DFT results

formula & space group & functional & magnetic moment [μB/atom] \\
\hline
Pb2ScSbO6 & R3 & revTPSS & 0.00 \\
hexagonal CuTaSe2 & P63mc & r2SCAN & 0.00 \\
triclinic Ag2GeO3 & P-1 & r2SCAN & 0.00 \\
orthorhombic AlTeI & Pbca & HSE06 & 0.00 \\
orthorhombic PbHfO4 & Cmmm & r2SCAN & 0.00 \\
tetragonal SnSb5Te4 & I4/mmm & r²SCAN+rVV10 & 0.00 \\
cubic InGa3Sb4 & P-43m & r2SCAN & 0.00 \\
tetragonal Ti2NbVW2Zn & I4mm & r2SCAN & 0.00 \\
rhombohedral HgB2Se2 & R-3m & HSE06+D3 & 0.00 \\
InZr2Se4 & P2/m & r²SCAN+rVV10 & 0.00 \\
orthorhombic MnSi6C5N2 & Pnnm & r2SCAN & 0.00 \\
orthorhombic SiS & Pnma & r²SCAN+D4 & 0.00 \\